DFT results

Within HSE06, MgCdO₂ in R3̄m is found to have an electronic permittivity of 3.98, a refractive index of 1.99, a birefringence of 0.032, a reflectance below the gap of 0.110 and an electronic polarisability of 5.32 Å³ per formula unit.